Al substituting for Si at the coincidence interface of Si-terminated NiSi2(111) with Si-terminated 3C-SiC(111), one solute atom per 1.13 nm², matched at 9:13 surface cells, rotated by 13.9°, SiC strained by 2.9% and 2.9% by RPBE (remark: not checked against measurements; an idealized interface, with no sites tried inside the SiC) => segregation energy from a substitutional site in bulk NiSi2 (negative if bound) (most stable site) 0.08 eV
amorphous Ga-Zn oxide (Ga:Zn = 2:1), Zn atom (with a share of the trapped electrons; neighbours O at 1.98, 2.06 and 2.22 Å; nearest metal Ga at 2.49 Å; 3.62 Å from the defect) at an O vacancy holding one H (charge -1; as H on metal; the missing O was bonded to 2 Ga and 1 Zn; nearest metals Ga at 1.7 Å, Zn at 2.0 Å, Ga at 2.5 Å, Zn at 3.0 Å and Ga at 3.1 Å) by DFT (r2SCAN) (remark: such values missed their lab check; a learned potential made the glass; metals trap two of the electrons) => quadrupole coupling C_Q of ⁶⁷Zn 21.9 MHz, field-gradient asymmetry η 0.89
HfZrO4 (space group Pc), W on Hf's site next to a vacancy of O, polar orthorhombic phase, Hf and Zr in alternate (001) planes, charge +3, spin 1/2, on the O site with 2 Hf and 2 Zr at a mean 2.19 Å, about C1 symmetry, nucleus: Zr with 7 O at 2.03 to 2.32 Å, 3.4 Å from the atom with the most spin by hybrid DFT (HSE06) (remark: hardly checked against measurements for such a metal; the isotropic part is numerically unsure by about 3 MHz; the isotropic part lacks core polarization) => principal ⁹¹Zr hyperfine value (smallest in size) -22.9 MHz, principal ⁹¹Zr hyperfine value (middle in size) -24.1 MHz, principal ⁹¹Zr hyperfine value (largest in size) -28.0 MHz
reaction Al(N(CH3)2)(iPr-amd)* → Al(N(CH3)2)* + iPr-amd* on Al-terminated Ni2Al3(10-11), iPr-amd: N,N'-diisopropylacetamidinate by RPBE//rev-vdW-DF2 (remark: a much lower path may exist; DFT didn't follow the whole path) => activation barrier from the adsorbed reactant 1.24 eV
Cl on O's site in amorphous InGaZnO4 of low density (5.24 g/cm³) by DD-PBE0 (remark: a learned potential made the glass; not checked against measurements) => standard deviation over sites of the Fermi level, counted upwards from the conduction band minimum, at which the ion takes two electrons and parts into a neutral O vacancy and a distant ion (charge +1) 0.21 eV
TiSi<sub>2</sub>O<sub>6</sub> (amorphous), one Cl2 molecule, at one cell's lowest site, centred 3.06 Å from the nearest atom of the undisturbed glass, closest contact Cl to O 2.50 Å by r2SCAN+rVV10 (remark: not checked against measurements; a learned potential made the glass; for the intact gas, which may also react with the glass) => solution energy (from the free gas, negative if bound) -0.45 eV, zero-point correction to the solution energy 0.03 eV
hexagonal Ti (titanium) (space group P6<sub>3</sub>/mmc), Be solute by DFT (r2SCAN) (remark: this method missed its lab check) => equilibrium activation energy of diffusion as an interstitial, from its most stable site 1.88 eV
c-boron phosphide, fluorine dopant on a phosphorus site, charge -1, 1 unpaired electron, F relaxed off the site by DFT (r2SCAN) => displacement of F from the lattice site 0.64 Å